Calculated properties

Formula  Symmetry  Functional  Result
CsAgCl2  Cmcm  DFT-r2SCAN  optical dielectric constant calculated with r2SCAN 3.18
K₂Lu₃Zn₆Ge₄  P3̄m1, no. 164  DFT-r2SCAN  calculated density 6.44 g cm⁻³; E_hull (compound itself excluded from the hull) 39 meV atom⁻¹; cohesive energy 3.03 eV/atom; electronic density of states at the Fermi level N(EF) 0.31 per eV per atom